Crystal, Space group, System, Functional, Remark, Result
CuPt2Ir, Pmmm, -, RPA@r²SCAN, doubtful: it includes the strain energy of another functional's geometry, energy of formation 0.0 eV per atom
Cu2AuPSe4, I-42m, -, HSE06, -, computed band gap 0.9 eV
Zn3PbSe3Te, Pmm2, -, r2SCAN, without LO-TO splitting, top optical phonon 212 cm⁻¹
PdRuTi4, P4/mmm, -, r²SCAN+SOC, -, energy of formation -0.5 eV per atom
SnGaZr4C2, P-6m2, -, HSE06, -, volume 17 Å³ per atom
HfSeTe, P3m1, at 3 gigapascals, rVV10, -, density of states within about 0.2 eV of the Fermi level 0.234 states/eV per atom; mean Fermi velocity 3.838 10⁵ m/s
Sn3NiLa2, Pmm2, -, r²SCAN+rVV10, -, energy of formation -0.7 eV per atom
MgAgRbCl4, I4mm, lattice fixed to that of RbKMgCl4, HSE06, -, computed band gap 4.1 eV